DFT results

Co/Ir(111) (single adatom) by r2SCAN+rVV10 => shortest distance to an Ir atom at the most stable adsorption site 2.44 Å, vertical distance above the outermost atom of the clean surface, at the minimum-energy site 1.86 Å, net atomic charge from Bader analysis at the most stable site 0.49 e, size of the adatom's Hirshfeld spin moment at its lowest-energy binding site 2.24 μ_B, hcp−fcc hollow-site energy difference -0.032 eV
•N=Si2 center near the Si3N4 interface with polar Al0.25Ga0.75N surfaces, 2.4 Å into the amorphous Si3N4 from interface 2, the N face, (000-1), of Al0.25Ga0.75N against Si3N4, total charge 0, reaction: N• + H2 → N-H + H by RPBE + transition-state theory with a kT/h prefactor (remark: one path at one site in one model; an end point may not be fully relaxed; the end differs between HSE06 and r2SCAN; not checked against measurements) => decadic logarithm of the ZPVE-corrected rate constant of the reverse reaction in s⁻¹ at 125 °C 5.4, decadic logarithm of the ZPVE-corrected rate constant of the reverse reaction in s⁻¹ at 400 °C 8.7